Computed values

SiGeCO₆ (No. 3) by revPBE -> calculated band gap 4.6 eV
rock-salt YN (Fm-3m), (001) surface, 9.7 Å film by DFT (r2SCAN) -> average nearest-neighbor distance 2.351 angstrom, film thickness (nucleus to nucleus) 7.228 angstrom, shortest interatomic contact 2.340 angstrom
Ti₃ZrB₈ (No. 191) by DFT (PBE) -> formation enthalpy -1.0 eV per atom
AlY₂Sc₂N₅ (No. 160), neutral Y vacancy defect (site 2 of 2), 30-atom supercell, referenced to the pure elements by DFT (PBEsol) -> formation enthalpy 8.2 eV
FeB-type titanium monosilicide (No. 62), neutral Si vacancy defect, supercell size: 32 atoms by DFT (r2SCAN) -> average DOS within approximately ±0.4 eV of the Fermi level 0.536 states/eV per atom
GaScN₂ (No. 166), neutral N-on-Ga antisite defect, supercell size: 28 atoms by hybrid DFT (HSE06) -> calculated largest gap near EF 2.053 eV, calculated energy separation between the highest filled and lowest empty states 2.053 eV
Ta₃W₂ (No. 69), neutral O at an interstitial site, supercell size: 35 atoms by DFT (r2SCAN) -> maximum host-atom displacement 0.356 angstrom
C (carbon), substitutional B impurity in a sheet, sublattice concentration 1/32 by PBE+D3 -> WF 5.1 eV